Calculated properties

[transition-state theory with Eckart tunneling on r2SCAN-D4//ωB97X-D3(BJ)] gas-phase proton-transfer reaction Sn(CH3)2(NH2)2 + NH3 → Sn(CH3)(NH2)3 + CH4 (remark: the same calculation in ωB97M-V missed its lab check on rates): common logarithm of the high-pressure limiting rate coefficient in cm³ molecule⁻¹ s⁻¹ at 100 °C = -32.8, common logarithm of the high-pressure limiting rate coefficient in cm³ molecule⁻¹ s⁻¹ at 200 °C = -28.9, common logarithm of the high-pressure limiting rate coefficient in cm³ molecule⁻¹ s⁻¹ at 300 °C = -26.1, common logarithm of the high-pressure limiting rate coefficient in cm³ molecule⁻¹ s⁻¹ at 400 °C = -24.2
[transition-state theory with Eckart tunneling on PBE0-D3(BJ)//ωB97X-D3(BJ)] gas-phase protolysis ScCp2Cl + CH3OH → Sc(CH3O)CpCl + CpH (remark: the same calculation in ωB97M-V missed its lab check on rates): common logarithm of the high-pressure limiting rate coefficient in cm³ molecule⁻¹ s⁻¹ at 100 °C = -18.6, common logarithm of the high-pressure limiting rate coefficient in cm³ molecule⁻¹ s⁻¹ at 200 °C = -17.9, common logarithm of the high-pressure limiting rate coefficient in cm³ molecule⁻¹ s⁻¹ at 300 °C = -17.3, common logarithm of the high-pressure limiting rate coefficient in cm³ molecule⁻¹ s⁻¹ at 400 °C = -16.9
[transition-state theory with Eckart tunneling on r2SCAN-D4//ωB97X-D3(BJ)] gas-phase reaction Ru(cyclo[CHCHCHCHN])(EtCp) + SiH(OSiH3)3 → RuH(cyclo[CHCHCHCHN]) + Si(OSiH3)3(cyclo[C(CH2CH3)CHCHCHCH]), second reactant: a molecular model of a hydride; surface modeled: silica (remark: not checked against measurements; in ωB97M-V at 300 °C it's limited by the products' separation, so only an upper bound): common logarithm of the high-pressure limiting rate coefficient in cm³ molecule⁻¹ s⁻¹ at 100 °C = -55.1, common logarithm of the high-pressure limiting rate coefficient in cm³ molecule⁻¹ s⁻¹ at 200 °C = -45.3, common logarithm of the high-pressure limiting rate coefficient in cm³ molecule⁻¹ s⁻¹ at 300 °C = -38.8, common logarithm of the high-pressure limiting rate coefficient in cm³ molecule⁻¹ s⁻¹ at 400 °C = -34.3
[transition-state theory with Eckart tunneling on r2SCAN-D4//ωB97X-D3(BJ)] gas-phase proton-transfer reaction W(OH)3Br2 + H2O → W(OH)4Br + HBr (remark: the same calculation in ωB97M-V missed its lab check on rates; strong spin-orbit coupling is left out): common logarithm of the high-pressure limiting rate coefficient in cm³ molecule⁻¹ s⁻¹ at 100 °C = -12.1, common logarithm of the high-pressure limiting rate coefficient in cm³ molecule⁻¹ s⁻¹ at 200 °C = -12.3, common logarithm of the high-pressure limiting rate coefficient in cm³ molecule⁻¹ s⁻¹ at 300 °C = -12.6, common logarithm of the high-pressure limiting rate coefficient in cm³ molecule⁻¹ s⁻¹ at 400 °C = -12.8
[transition-state theory with Eckart tunneling on r2SCAN-D4//ωB97X-D3(BJ)] gas-phase silylation reaction InF3 + Si2Cl6 → In(SiCl3)F2 + SiCl3F (remark: not checked against measurements): common logarithm of the high-pressure limiting rate coefficient in cm³ molecule⁻¹ s⁻¹ at 100 °C = -16.4, common logarithm of the high-pressure limiting rate coefficient in cm³ molecule⁻¹ s⁻¹ at 200 °C = -16.1, common logarithm of the high-pressure limiting rate coefficient in cm³ molecule⁻¹ s⁻¹ at 300 °C = -15.8, common logarithm of the high-pressure limiting rate coefficient in cm³ molecule⁻¹ s⁻¹ at 400 °C = -15.6
[transition-state theory with Eckart tunneling on PW6B95-D3(BJ)//ωB97X-D3(BJ)] gas-phase reaction Sn(N(CH3)2)4 + Al(CH3)3 → Sn(N(CH3)2)3(CH3) + Al(N(CH3)2)(CH3)2 (remark: not checked against measurements; overstated, as the saddle lies below the reactants): common logarithm of the high-pressure limiting rate coefficient in cm³ molecule⁻¹ s⁻¹ at 100 °C = -9.6, common logarithm of the high-pressure limiting rate coefficient in cm³ molecule⁻¹ s⁻¹ at 200 °C = -10.0, common logarithm of the high-pressure limiting rate coefficient in cm³ molecule⁻¹ s⁻¹ at 300 °C = -10.8, common logarithm of the high-pressure limiting rate coefficient in cm³ molecule⁻¹ s⁻¹ at 400 °C = -11.4
[transition-state theory with Eckart tunneling on ωB97M-V//ωB97X-D3(BJ)] the gas-phase abstraction Rh(EtCp)(cod) + H → Rh(cyclo[CH2CH2CHCHCH2CHCHCH])(EtCp) + H2, cod: 1,5-cyclooctadiene (remark: not checked against measurements): common logarithm of the high-pressure limiting rate coefficient in cm³ molecule⁻¹ s⁻¹ at 100 °C = -13.0, common logarithm of the high-pressure limiting rate coefficient in cm³ molecule⁻¹ s⁻¹ at 200 °C = -12.5, common logarithm of the high-pressure limiting rate coefficient in cm³ molecule⁻¹ s⁻¹ at 300 °C = -12.2, common logarithm of the high-pressure limiting rate coefficient in cm³ molecule⁻¹ s⁻¹ at 400 °C = -12.0
[transition-state theory with Eckart tunneling on PBE0-D3(BJ)//ωB97X-D3(BJ)] gas-phase addition W((CH3)3CN)2(N(CH3)2)2 + SiH2Cl2 → W(SiH2ClNC(CH3)3)((CH3)3CN)(N(CH3)2)2Cl (remark: not checked against measurements; may be far slower at low pressure): common logarithm of the high-pressure limiting rate coefficient in cm³ molecule⁻¹ s⁻¹ at 100 °C = -21.2, common logarithm of the high-pressure limiting rate coefficient in cm³ molecule⁻¹ s⁻¹ at 200 °C = -20.3, common logarithm of the high-pressure limiting rate coefficient in cm³ molecule⁻¹ s⁻¹ at 300 °C = -19.6, common logarithm of the high-pressure limiting rate coefficient in cm³ molecule⁻¹ s⁻¹ at 400 °C = -19.1
[transition-state theory with Eckart tunneling on r2SCAN-D4//ωB97X-D3(BJ)] gas-phase reaction VOCl3 + (CH3)3CNH2 → VO((CH3)3CNH)Cl2 + HCl (remark: the same calculation in ωB97M-V missed its lab check on rates): common logarithm of the high-pressure limiting rate coefficient in cm³ molecule⁻¹ s⁻¹ at 100 °C = -19.7, common logarithm of the high-pressure limiting rate coefficient in cm³ molecule⁻¹ s⁻¹ at 200 °C = -18.8, common logarithm of the high-pressure limiting rate coefficient in cm³ molecule⁻¹ s⁻¹ at 300 °C = -18.2, common logarithm of the high-pressure limiting rate coefficient in cm³ molecule⁻¹ s⁻¹ at 400 °C = -17.7
[transition-state theory with Eckart tunneling on PBE0-D3(BJ)//ωB97X-D3(BJ)] the gas-phase protolysis SiCl(OH)3 + H2O → Si(OH)4 + HCl (remark: the same calculation in ωB97M-V missed its lab check on rates; part of the path wasn't followed, so the barrier may be higher): common logarithm of the high-pressure limiting rate coefficient in cm³ molecule⁻¹ s⁻¹ at 100 °C = -21.6, common logarithm of the high-pressure limiting rate coefficient in cm³ molecule⁻¹ s⁻¹ at 200 °C = -20.0, common logarithm of the high-pressure limiting rate coefficient in cm³ molecule⁻¹ s⁻¹ at 300 °C = -19.0, common logarithm of the high-pressure limiting rate coefficient in cm³ molecule⁻¹ s⁻¹ at 400 °C = -18.2
[transition-state theory with Eckart tunneling on CCSD(T)//ωB97X-D3(BJ)] vapor-phase conversion of IrCl(CO)3 and SiH2Cl2 into IrH(CO)3 and SiHCl3 by exchange of ligands (remark: not checked against measurements; its basis overbinds saddles with such heavy atoms, so the barrier is probably too low): common logarithm of the high-pressure limiting rate coefficient in cm³ molecule⁻¹ s⁻¹ at 100 °C = -20.8, common logarithm of the high-pressure limiting rate coefficient in cm³ molecule⁻¹ s⁻¹ at 200 °C = -19.7, common logarithm of the high-pressure limiting rate coefficient in cm³ molecule⁻¹ s⁻¹ at 300 °C = -18.9, common logarithm of the high-pressure limiting rate coefficient in cm³ molecule⁻¹ s⁻¹ at 400 °C = -18.4
[transition-state theory with Eckart tunneling on PBE0-D3(BJ)//ωB97X-D3(BJ)] the gas-phase ligand exchange Ti(CH3)Cl3 + SiCl4 → TiCl4 + SiCl3CH3 (remark: not checked against measurements): common logarithm of the high-pressure limiting rate coefficient in cm³ molecule⁻¹ s⁻¹ at 100 °C = -35.2, common logarithm of the high-pressure limiting rate coefficient in cm³ molecule⁻¹ s⁻¹ at 200 °C = -31.1, common logarithm of the high-pressure limiting rate coefficient in cm³ molecule⁻¹ s⁻¹ at 300 °C = -28.5, common logarithm of the high-pressure limiting rate coefficient in cm³ molecule⁻¹ s⁻¹ at 400 °C = -26.6
[transition-state theory with Eckart tunneling on PBE0-D3(BJ)//ωB97X-D3(BJ)] oxidative addition of CH3CH2I to Ir(acac)(cod) in the gas phase, giving Ir(C2H5)(acac)(cod)I, acac: acetylacetonate, cod: 1,5-cyclooctadiene (remark: the same calculation in ωB97M-V missed its lab check on rates; may be far slower at low pressure; backside and radical paths weren't searched): common logarithm of the high-pressure limiting rate coefficient in cm³ molecule⁻¹ s⁻¹ at 100 °C = -33.0, common logarithm of the high-pressure limiting rate coefficient in cm³ molecule⁻¹ s⁻¹ at 200 °C = -29.3, common logarithm of the high-pressure limiting rate coefficient in cm³ molecule⁻¹ s⁻¹ at 300 °C = -26.9, common logarithm of the high-pressure limiting rate coefficient in cm³ molecule⁻¹ s⁻¹ at 400 °C = -25.2
[transition-state theory with Eckart tunneling on PBE0-D3(BJ)//ωB97X-D3(BJ)] gas-phase proton-transfer reaction WF6 + HBr → WBrF5 + HF (remark: the same calculation in ωB97M-V missed its lab check on rates; part of the path wasn't followed, so the barrier may be higher): common logarithm of the high-pressure limiting rate coefficient in cm³ molecule⁻¹ s⁻¹ at 100 °C = -27.4, common logarithm of the high-pressure limiting rate coefficient in cm³ molecule⁻¹ s⁻¹ at 200 °C = -24.3, common logarithm of the high-pressure limiting rate coefficient in cm³ molecule⁻¹ s⁻¹ at 300 °C = -22.2, common logarithm of the high-pressure limiting rate coefficient in cm³ molecule⁻¹ s⁻¹ at 400 °C = -20.8
[transition-state theory with Eckart tunneling on r2SCAN-D4//ωB97X-D3(BJ)] vapor-phase conversion of WOF4 and SiH2I2 into WOF3I and SiH2FI by exchange of ligands (remark: not checked against measurements): common logarithm of the high-pressure limiting rate coefficient in cm³ molecule⁻¹ s⁻¹ at 100 °C = -22.8, common logarithm of the high-pressure limiting rate coefficient in cm³ molecule⁻¹ s⁻¹ at 200 °C = -21.1, common logarithm of the high-pressure limiting rate coefficient in cm³ molecule⁻¹ s⁻¹ at 300 °C = -20.0, common logarithm of the high-pressure limiting rate coefficient in cm³ molecule⁻¹ s⁻¹ at 400 °C = -19.2
[transition-state theory with Eckart tunneling on PBE0-D3(BJ)//ωB97X-D3(BJ)] Pt(CH3)2 + SiHCl3 → PtH(SiCl3)(CH3)2 (gas phase, oxidative addition) (remark: the same calculation in ωB97M-V missed its lab check on rates; in ωB97M-V at 300 °C it's limited by collisions, so only an upper bound; overstated, as the saddle lies below the reactants; may be far slower at low pressure): common logarithm of the high-pressure limiting rate coefficient in cm³ molecule⁻¹ s⁻¹ at 100 °C = -9.6, common logarithm of the high-pressure limiting rate coefficient in cm³ molecule⁻¹ s⁻¹ at 200 °C = -9.6, common logarithm of the high-pressure limiting rate coefficient in cm³ molecule⁻¹ s⁻¹ at 300 °C = -9.5, common logarithm of the high-pressure limiting rate coefficient in cm³ molecule⁻¹ s⁻¹ at 400 °C = -9.5